| compound | symmetry | method | remark | E_form [eV/atom] |
|---|---|---|---|---|
| ordered Hf0.5Ti0.5Ge | #51 | r²SCAN+rVV10 | doubtful: it includes the strain energy of another functional's geometry | -0.5 |
| Cs4Sb3Br3 | #8 | revPBE+D3(BJ) | doubtful: it includes the strain energy of another functional's geometry | -1.0 |